Computed values

amorphous InGaZnO4 with a low mass density of 4.75 g cm⁻³, In atom (bonded to 4 O; to 5 O without the defect; 2.43 Å from the defect) at an O vacancy (charge +2; the missing O was bonded to 1 In and 1 Ga; nearest metals In at 2.4 Å, Ga at 2.5 Å, In at 3.0 Å, Ga at 3.3 Å and Zn at 3.3 Å) by HSE06 on r2SCAN geometries (remark: such values missed their lab check, which had only other elements; a learned potential made the glass; includes a lasting rearrangement of the glass) => quadrupole coupling C_Q of ¹¹⁵In 659 MHz